| Compound | Symmetry | Case | Functional | Result |
|---|---|---|---|---|
| Al4In2NP5 | Cm | +0.75% uniaxial strain along [100] | r2SCAN meta-GGA | lattice constant a 20.24 Å; lattice constant b 3.818 Å; lattice constant c 6.664 Å; density 3.463 g/cm³; mean distance to the nearest neighbour 2.255 Å; shortest distance from In to its first shell of neighbours 2.239 Å |
| ordered Sn0.25Ge0.25Si0.5O2 | P3 | at 8 GPa | GGA-PBE | mean electron mass 0.49 m_e |
| SnHfSrBaO6 | F-43m | +1.5% uniaxial strain along [110] | HSE06@PBE | theoretical smallest direct gap 5.814 eV |
| CrZr2N3 | I4/mmm | - | MACE-MPA-0 (machine-learned potential) | bulk modulus 232 GPa |